Calculated properties

We ran PBEsol on r2SCAN+rVV10 geometries on a freestanding (-101)-oriented monoclinic HfO₂ (P21/c) thin film with a thickness of 8 cation layers (with 1 HF taken up on each face per 35 Å² cell) (remark: not checked against measurements; sensitive to the arrangement of H) and found that its abs(E_vac(top face) − E_vac(bottom face)) is 0.01 eV.
When a free-standing (100) slab of antipolar orthorhombic (Pbca) ZrO₂ with 6 cation layers (indexed on a 10.1 × 5.3 × 5.1 Å cell, with 1 H2O taken up on each face per 27 Å² cell) is calculated with r2SCAN on r2SCAN+rVV10 geometries (remark: not checked against measurements; sensitive to the arrangement of H), the abs(E_vac(top face) − E_vac(bottom face)) is 0.00 eV.